{"compound": "Au3GeBi2", "space_group": "I4/mmm", "method": "r²SCAN", "heat of formation [eV atom⁻¹]": 0.11}
{"compound": "C15 NbCr2", "space_group": "Fd-3m", "system": "+1.6% uniaxial strain along [001]", "method": "PET-OMat-S (machine-learned potential)", "ΔE vs. the undeformed cell [meV per atom]": 1.661, "σ (uniaxial, tension positive) [GPa]": 2.441}
{"compound": "La2SbTe", "space_group": "R-3m", "method": "HSE", "heat of formation [eV atom⁻¹]": -1.72}
{"compound": "intermetallic V3Mo3Sn2", "space_group": "R32", "method": "r²SCAN", "basal-plane ρe-ph at 300 K [μΩ-cm]": 60.82, "c-axis electron-phonon resistivity at 300 K [μΩ-cm]": 57.65, "e-ph coupling constant": 0.433, "mean free path of electrons at 300 K [nm]": 3.500}
{"compound": "Pb3GeS4", "space_group": "Amm2", "method": "r2SCAN0+SOC", "calculated bandgap energy [eV]": 1.96}
{"compound": "Hf3SSe4Te", "space_group": "P3m1", "system": "-0.5% axial strain in the [11-20] direction", "method": "LDA+SOC", "N(E) within ~0.2 eV of EF [states/eV per atom]": 0.188}
{"compound": "Mo2AuC (molybdenum gold carbide)", "space_group": "R3m", "method": "rev-vdW-DF2", "heat of formation [eV atom⁻¹]": -0.02}
{"compound": "intermetallic CuInSn", "space_group": "P2/m", "system": "with the lattice vectors of AgInSn", "method": "optB86b-vdW", "N(E) within ~0.2 eV of EF [states/eV per atom]": 0.370}